Computed values

Crystal	Case	Method	Remark	Result
α-cristobalite SiO2(101) with 4.9 single silanols per nm²	reaction O-[C3H9Si]* + Ru(EtCp)2 → O-Ru(EtCp)* + [C3H9Si]EtCp (Ru(EtCp)2 = bis(ethylcyclopentadienyl)ruthenium) at a full inhibitor layer of (dimethylamino)trimethylsilane (bound by SiMe3(NMe2) + H* → SiC3H9* + C2H7N; 2.5 per nm²), 1.63 nm² cell, gas at 10 Pa	transition-state theory on rev-vdW-DF2//r2SCAN+rVV10	not checked against measurements; from a constrained structure, not a true saddle; the final products' energy is unknown; with estimated vibrations	log10 of the net rate per site in s⁻¹ at 150 °C, ignoring competing reactions -59.7; log10 of the net rate per site in s⁻¹ at 250 °C, ignoring competing reactions -48.9; log10 of the net rate per site in s⁻¹ at 350 °C, ignoring competing reactions -41.6
amorphous Si3N4 with 4.3 NH2 and 4.3 NH per nm²	reaction N-H* + MoO2Cl2 → N-MoO2Cl* + HCl at a full inhibitor layer of butyltrihydroxysilane (bound by Si(nBu)(OH)3 + NH2* → SiC4H11O3* + NH3; 3.4 per nm²), 1.16 nm² cell, gas at 10 Pa	transition-state theory on rev-vdW-DF2//r2SCAN+rVV10	not checked against measurements; an unconfirmed saddle; its edge-sharing tetrahedra may be unusually reactive; one patch of a glass that a learned potential made; other bonds change too; the separated products may be too high; the slab has a lower form; with estimated vibrations	log10 of the net rate per site in s⁻¹ at 250 °C, ignoring competing reactions -18.9; log10 of the net rate per site in s⁻¹ at 400 °C, ignoring competing reactions -14.9; log10 of the net rate per site in s⁻¹ at 550 °C, ignoring competing reactions -12.3